Formula & Case & Theory & Remark & Result \\
\hline
SiH₂I₂ adsorbed at 9.6 CO nm⁻² precoverage on the Si-terminated tetragonal WSi₂(112) surface & 1.24 nm² cell & rev-vdW-DF2 & the surface itself rearranges; the layer rearranges into a lower form than its reference; an adsorbed state may be short-lived; the layer has a lower arrangement that the search missed; the search may have missed a lower arrangement of the layer; may include a further rebuilding of the surface; the layer is metastable & shortest bond from adsorbate I to surface Si 3.04 Å; longest I-Si bond length within the adsorbate 2.51 Å; longest Si-H bond length within the adsorbate 1.49 Å \\
aqueous cleavage of the Si-O bond of Si(OH)3-OGe(OH)3 (a cluster model of SiGe's oxide) by HF with HCl & 3 further explicit waters, etchant at 1 mol/L, its parts already together, associative path & ωB97M-V/SMD//B3LYP-D4 & this method missed its lab check & electronic energy of the reactant complex relative to the separated reactants -70.6 kJ/mol; electronic energy of the first transition state relative to the separated reactants (Si-F forms) -34.9 kJ/mol; electronic energy of the first intermediate relative to the separated reactants (adduct) -65.5 kJ/mol; electronic energy of the second transition state relative to the separated reactants (H transfer) -52.8 kJ/mol; electronic energy of the second intermediate relative to the separated reactants (adduct) -73.4 kJ/mol; electronic energy of the third transition state relative to the separated reactants (Si-O breaks) -70.9 kJ/mol \\